Computed values

When Ba2SrZr3O9 [P3m1] is calculated with OFR2 (remark: doubtful), the hole mass (harmonic mean over directions) is 1.256 m_e.

We ran r2SCAN+rVV10 on tetragonal Ti₂Ni₂InBi [I4̄2d, #122] and found that its hole mass (harmonic mean over directions) is 0.845 m_e.

When tetragonal ordered YOCl₀.₅Br₀.₅ [P4mm, #99] is calculated with r2SCAN, the hole mass (harmonic mean over directions) is 0.948 m_e.

We ran PBEsol on orthorhombic ordered K₀.₅Rb₀.₅ClF [Cmcm, #63] (remark: doubtful) and found that its hole mass (harmonic mean over directions) is 3.195 m_e.

We ran PBEsol on tetragonal LuHfTaO₆ [P4₂nm, #102] and found that its hole mass (harmonic mean over directions) is 2.988 m_e, its shear modulus (Hill average) is 93.76 GPa, its Young's modulus (Hill average) is 244.6 GPa, its elastic constant C11 is 262.1 GPa and its elastic constant C12 is 186.7 GPa.

When tetragonal TaBiO₅ [P4/n, #85] is calculated with optB88-vdW, the hole mass (harmonic mean over directions) is 1.893 m_e.

We ran PBEsol on monoclinic Cu₂MgSiS₃Te [Cm, #8] (remark: doubtful) and found that its hole mass (harmonic mean over directions) is 0.635 m_e.

When monoclinic ordered ZnGeP₁.₅Sb₀.₅ [C2, #5] is calculated with LDA, the hole mass (harmonic mean over directions) is 0.135 m_e.

When SrCa3S4 [P4/mmm] is calculated with PBEsol, the hole mass (harmonic mean over directions) is 0.478 m_e, the shear modulus (Hill average) is 39.51 GPa, the Young's modulus (Hill average) is 96.92 GPa, the elastic constant C11 is 108.6 GPa and the elastic constant C12 is 46.54 GPa.

When rhombohedral Cs₂AuBr [R3̄m, #166] is calculated with r2SCAN (remark: doubtful), the hole mass (harmonic mean over directions) is 3.148 m_e.

When triclinic ordered AgHgScTe₀.₅S₂.₅ [P1, #1] is calculated with HISS (remark: doubtful), the hole mass (harmonic mean over directions) is 1.030 m_e.

When Na2Li2ZrO4 [C2/m] is calculated with r2SCAN+D3(BJ)-ATM (remark: doubtful), the hole mass (harmonic mean over directions) is 1.484 m_e.

We ran BLYP on Sr2NF [R-3m] (remark: doubtful) and found that its hole mass (harmonic mean over directions) is 2.839 m_e.

We ran TASK on Fr2PdH6 [Fm-3m] and found that its hole mass (harmonic mean over directions) is 2.216 m_e.

We ran PBEsol+U on cubic Ba₂HfMnO₆ [Fm3̄m, #225] (remark: not the ground state; doubtful) and found that its hole mass (harmonic mean over directions) is 1.184 m_e.

When Nb2S5 [P21/m] is calculated with r2SCAN (remark: doubtful), the hole mass (harmonic mean over directions) is 0.554 m_e.

We ran r2SCAN on tetragonal RbAgSe [P4/nmm, #129] (remark: doubtful) and found that its hole mass (harmonic mean over directions) is 0.819 m_e.

When BaAsBS4 [C2/m] is calculated with EV93 (remark: doubtful), the hole mass (harmonic mean over directions) is 1.729 m_e.

We ran optB88-vdW on rhombohedral Cs₂SnHgBr₆ [R3̄, #148] (remark: doubtful: the gap is so narrow that the bands may be inverted) and found that its hole mass (harmonic mean over directions) is 0.463 m_e.

We ran LAK on monoclinic ordered BeGeP₁.₅Sb₀.₅ [C2, #5] and found that its hole mass (harmonic mean over directions) is 0.225 m_e.

When Ga2SSe2 [Cm] is calculated with LDA, the hole mass (harmonic mean over directions) is 0.798 m_e.

When tetragonal Ga₂AlP₂Sb [I4̄m2, #119] is calculated with mBJ, the hole mass (harmonic mean over directions) is 0.261 m_e.

When monoclinic ordered CaHf₀.₅Zr₀.₅O₃ [C2/m, #12] is calculated with r2SCAN, the hole mass (harmonic mean over directions) is 0.963 m_e, the highest zone-centre vibration of the computed cell is 731.0 cm⁻¹ and the energy of mixing from CaZrO3 and CaHfO3 in the Cmcm structure is 0.330 meV/atom.

We ran r2SCAN+D3(BJ) on tetragonal Rb₂NbSeCl₅ [I4mm, #107] and found that its hole mass (harmonic mean over directions) is 1.261 m_e.